Computed values

CoAlCr2O6 (#146) was studied in r²SCAN+U, where its mass density equals 5.19 g/cc and its decomposition energy ΔEd (compound minus competing phases) equals 58 meV per atom. Within DFT (r2SCAN), LaFe2Ge2 (#139) is found to have a mass density of 7.18 g/cc, an atomisation energy per atom of 4.64 eV atom⁻¹ and an electronic density of states at the Fermi level N(EF) of 0.552 per eV per atom. BeIn2O4 (#227) was studied in DFT-PBE, where its mass density equals 6.24 g/cc, its decomposition energy ΔEd (compound minus competing phases) equals 275 meV per atom and its atomisation energy per atom equals 4.60 eV atom⁻¹. AgTe3I (#28) was studied in r²SCAN+rVV10, where its mass density equals 5.90 g/cc, its decomposition energy ΔEd (compound minus competing phases) equals 74 meV per atom and its atomisation energy per atom equals 2.47 eV atom⁻¹. Within DFT (r2SCAN), FeBe4Si (#216) is found to have a mass density of 4.06 g/cc, a decomposition energy ΔEd (compound minus competing phases) of -33 meV per atom and an atomisation energy per atom of 4.25 eV atom⁻¹. strontium zirconium trioxide (#62) was studied in DFT (r2SCAN), where its mass density equals 5.43 g/cc and its atomisation energy per atom equals 6.79 eV atom⁻¹. Experimentally, SrZrO3 (Pnma) has a density of 5.48 g/cm³. Within DFT (r2SCAN), Ta5Ga3C (#193) is found to have a mass density of 13.78 g/cc, a decomposition energy ΔEd (compound minus competing phases) of -5 meV per atom, an atomisation energy per atom of 6.64 eV atom⁻¹ and an electronic density of states at the Fermi level N(EF) of 0.24 per eV per atom. Mn4AsCl5 (#12) was studied in r²SCAN+U+rVV10, where its mass density equals 3.60 g/cc and its decomposition energy ΔEd (compound minus competing phases) equals -20 meV per atom.